First-principles data

GGA-PBE gives the (1 1 0) surface plane of rock-salt magnesium selenide in Fm-3m, cubic (5.8 Å thick) a surface energy σ of 0.8 J m-2. PW91 gives a sheet of PbSnS2 (remark: doubtful) a CBM depth below vacuum of 2.5 eV. r2SCAN+D3(BJ) predicts that a 2D sheet of WMoVS6 in Cm, monoclinic (1 ML) has an average DOS within approximately ±0.2 eV of the Fermi level of 0.377 states/eV per atom. PET-OMAD-S (machine-learned potential) predicts that TiNbAl6 in C2/m has a volume per atom of 16 Å³/atom. PET-OMat-S (machine-learned potential) predicts that a neutral N monovacancy (site 3 of 4) in ordered In0.25Al0.75N in P3m1, trigonal (32-atom simulation cell, with respect to the elemental phases) has a ΔE_f of 4.5 eV. LDA gives a N-for-O substitution (4-fold site) in H2FeSO5 in C2/c, monoclinic (1 of 20 replaced) a net spin magnetic moment per cell of 12.99 μB and a largest on-site spin moment of 3.574 μB. PET-OMat-S (machine-learned potential) predicts that the (1 1 0) surface plane of ordered SnS1.5Se0.5 in Imm2, orthorhombic (5.2 Å thick) has a surface energy σ of 0.2 J m-2. vdW-DF-C09 gives rock-salt MnO in Fm-3m (remark: not the ground state) an average DOS within approximately ±0.2 eV of the Fermi level of 0.533 states/eV per atom, an average Fermi velocity of 4.421 10⁵ m/s, a spin polarisation of the electronic states near the Fermi level of 27.79 % and a largest on-site spin moment of 4.174 μB. When MnO (Fm-3m) is measured, the ordered moment is 5 μB (for Mn, neutron diffraction). HSE06@PBE predicts that the (1 1 0) surface plane of B3 beryllium sulfide (20.7 Å thick) has a CBM depth below vacuum of 3.2 eV. rSCAN predicts that a neutral interstitial O atom in TaNbN in P31m, trigonal (27-atom simulation cell, with respect to the elemental phases) (remark: doubtful: it includes the strain energy of another functional's geometry) has a ΔE_f of -1.5 eV. AM05 predicts that the (11-20) surface plane of ordered LiTa0.5Nb0.5O3 in R-3, rhombohedral (7.7 Å thick) has a calculated minimum vertical band gap of 2.721 eV. PBE+D3(BJ) gives a sheet of Bi2Sb2SeTe5 in C2/m (2 layers) a calculated minimum vertical band gap of 0.430 eV.